Computed values

compound  space group  theory  remark  result
monoclinic ordered Ba0.75Sr0.25C2  C2  r2SCAN meta-GGA  doubtful: two programs disagree under PBEsol  hole effective mass mh* harmonically averaged over directions 4.401 mₑ
rhombohedral CaMn3O6  R3  DFT (PBEsol)  -  hole effective mass mh* harmonically averaged over directions 2.546 mₑ; modulus of rigidity (Hill average) 67.64 GPa; Young's modulus E in the Hill approximation 175.8 GPa; C11 291.1 GPa; C12 143.9 GPa; C13 84.91 GPa
tetragonal Ba2ZrS2Te2  I4/mmm  MGGAC  -  hole effective mass mh* harmonically averaged over directions 0.391 mₑ
rhombohedral ordered IrAsTe0.25Se0.75  R3  vdW-DF2  -  hole effective mass mh* harmonically averaged over directions 0.612 mₑ; IrAsTe–IrAsSe mixing energy (P213 endmembers as reference) 14.98 meV/atom
orthorhombic CsCuCdSe2  Cmme  TPSS  -  hole effective mass mh* harmonically averaged over directions 1.139 mₑ
Ba2RhVO6  Fm-3m  DFT (PBEsol)  doubtful: the gap is so narrow that the bands may be inverted  hole effective mass mh* harmonically averaged over directions 2.095 mₑ
InAl3AsSb3  Pm  r2SCAN meta-GGA  -  hole effective mass mh* harmonically averaged over directions 0.161 mₑ
tetragonal K2GeMoN4  I-4  r2SCAN+rVV10  -  hole effective mass mh* harmonically averaged over directions 1.399 mₑ